Simulation summary

According to DFT (LDA), hcp titanium (+2.25% axial strain along [0001] at fixed cross-section) has an average DOS within approximately ±0.2 eV of the Fermi level of 1.088 states/eV per atom, an avg. Fermi velocity v_F of 2.721 10⁵ m/s, a strain energy per atom of 5.258 meV/atom and a uniaxial tensile stress (negative in compression) of 4.267 GPa.